First-principles data

the gas-phase dissociative ionization e⁻ + RuMe3 → RuMe2 + CH3⁺ + 2 e⁻ was studied in r2SCAN-D4//ωB97X-D3(BJ) (remark: not checked against measurements), where its 0 K thermochemical threshold energy equals 12.59 eV.
Within PBEsol on HSE06 geometries, the complex formed by a H interstitial and a C substitutional (H(i)–C(Si)) in Si (charge 0, spin 1/2, about C3v symmetry, nucleus: Si with 4 Si at 2.34 to 2.36 Å, 3.55 Å from the atom with the most spin, mean of 3 alike) is found to have a site spin magnetisation (Voronoi-cell integration) of 0.032 electrons.
Within PBEsol ΔSCF on r2SCAN+rVV10 geometries, an O atom (in C4H15HfN2O3Si; bonded to H and Hf; one of 2 alike) of the adsorbed product of the step Hf-O-H* + SiH(NMe2)3 → Hf-O-SiH(NMe2)2* + HNMe2 (earlier: HfCl4 binds at O-H and loses Cl as HCl, then H2O replaces the grafted group's Cl with OH, releasing HCl (three times)) on low-cristobalite SiO2 (101) facet terminated by single silanols at 4.9/nm² (adsorption density 0.61 nm⁻²) (remark: its lab check passed, but had no case like this; the product may have lower forms) is found to have an O 1s binding energy (referenced to the vacuum level of the adsorbate-free surface, calibrated to one measured line) of 537.61 eV and an O 1s CLS relative to the substrate component of -0.33 eV.
Within ωB97M-V//ωB97X-D3(BJ), the gas-phase dissociation TiEtCl2⁺ → TiCl2 + C2H5⁺ (remark: not checked against measurements) is found to have a dissociation energy at 0 K of 2.57 eV.
Within rev-vdW-DF2, N2 on the N/Ti-terminated (100) surface of TiN (remark: this method missed its lab check) is found to have a ΔE_ads (negative for stable adsorption) of -0.47 eV and a reaction energy of formation from gaseous NH3 and gaseous H2 of 1.22 eV.
Within r2SCAN+rVV10, rutile TiO2 with 2 Ga for Ti and 1 W for Ti in 8 formula units (lowest arrangement found, stress-free, space group C2) (remark: not checked against measurements) is found to have a greatest distance of any O atom from its ideal site of 0.05 Å.
gaseous Mo(SiClF2)Cl4 was studied in ωB97X-D3(BJ), where its electric dipole moment equals 0.93 D.
The complex formed by a H interstitial and substitutional La on the Hf site (H(i)–La(Hf)) in m-HfO2 (total magnetic moment 2 μB for q = +2 and 1 μB for q = +1) was studied in DD-r2SCAN (remark: the same atoms are lower as another defect), where its ΔQ (+2/+1) equals 3.51 amu^½ Å and its maximum atomic displacement between charge states +2 and +1 equals 0.16 Å.
Within rev-vdW-DF2, the band of the bend of CH bonded to two C and Hf (the 5th highest in wavenumber of 8 such; 2 modes per cell) at the reacting site after the step O-H* + Hf(MeCp)2Me(OMe) → O-Hf(MeCp)2(OMe)* + CH4 on OH-terminated α-Al2O3(0001) with 15.3 bridging OH nm⁻² (computational cell 1.4 nm² in area) (remark: such values missed their lab check in r2SCAN+rVV10; the product may have lower forms) is found to have an intensity-weighted band centre (harmonic) of 919 cm-1.
A Cl atom (bonded to Mo, and to 2 Cu of the surface; one of 2 alike) of intact adsorbed MoCl5 on bare Cu(111) (coverage 1.14 per nm²) was studied in r2SCAN on r2SCAN+rVV10 geometries, where its ground-state q_Bader(Cl) equals -0.55 e.
HF attack on a Ga(OH)2(H2O)-PH2 cluster representing GaP with Ga–P bond rupture in aqueous medium (extra explicit waters: 6, etchant: 1 M, path: new group binds to the metal first) was studied in r2SCAN-D4/SMD//B3LYP-D4 (remark: this method missed its lab check; in ωB97M-V/SMD it lies below a neighboring minimum, so is no barrier from that side; includes the metal's uptake of water; the metal may hold too few waters), where its free energy at 25 °C of the third activated complex (cleavage of the Ga-P bond) with the separated reactants taken as zero equals -23.6 kJ/mol.
Within scalar-relativistic MP2, an isolated pair of neutral S and Os atoms (lowest electronic state found, classical scattering by the repulsive part of the potential, by centre-of-mass energy) (remark: not checked against measurements; far from CCSD(T), as second order isn't enough) is found to have a diffusion cross section at 100 eV of 3.92 Å², a diffusion cross section at 300 eV of 2.52 Å², a diffusion cross section at 1000 eV of 1.36 Å² and a diffusion cross section at 3000 eV of 0.697 Å².
Within PBEsol + Boltzmann transport with a constant mean free path, Ca1 Ni2 Zn3 in No. 191 (geometry optimized at the r²SCAN level) (remark: not checked against measurements) is found to have a transverse Lorentz-force magnetoresistance Δρ/ρ (mean over three axes, B × MFP = 100 T nm) of 7.5 %, a transverse Lorentz-force magnetoresistance Δρ/ρ (mean over three axes, B × MFP = 1000 T nm) of 110 %, an orbital contribution to the longitudinal magnetoresistance at Bλ = 100 T nm, averaged over x, y and z of 3.4 % and an orbital contribution to the longitudinal magnetoresistance at Bλ = 1000 T nm, averaged over x, y and z of 40 %.
The complex formed by a missing N atom and substitutional In on the Ga site (V(N)–In(Ga)) in Ga1 N1 (total magnetic moment 0 μB for q = +3 and 1 μB for q = +2) was studied in DD-r2SCAN, where its (3+/2+) triple donor level above the valence band equals 0.25 eV and its (3+/2+) triple donor level below the conduction band equals 3.44 eV.
the H-transfer step from adsorbed CH3CH(CH3)CH2CH(CH3)CH3 to the Ru(10-15) surface, CH3CH(CH3)CH2CH(CH3)CH3* → CH3CH(CH3)CH2C(CH3)CH3* + H* was studied in harmonic transition-state theory on r2SCAN+rVV10//rev-vdW-DF2 (remark: the same calculation in rev-vdW-DF2 missed its lab check on barriers), where its lg(k_fwd/s⁻¹) at 200 °C equals 7.1, its lg(k_fwd/s⁻¹) at 300 °C equals 8.1, its lg(k_fwd/s⁻¹) at 400 °C equals 8.8, its log10 kb (s⁻¹ per site, unit coverages) at 300 °C equals 5.2 and its log10 of the probability of reaction per surface impingement from the gas at 300 °C equals 0.0.
Within r2SCAN meta-GGA, wurtzite Al0.75Sc0.25N with Ca on 6.25% of the cation sites and compensating vacancies on 2.08% of the N sites (zero stress, one Al33Sc12Ca3N47 special quasirandom structure (SQS)) (remark: the same calculation in r2SCAN+rVV10 missed its lab check) is found to have a kt^2 of 23.5 %.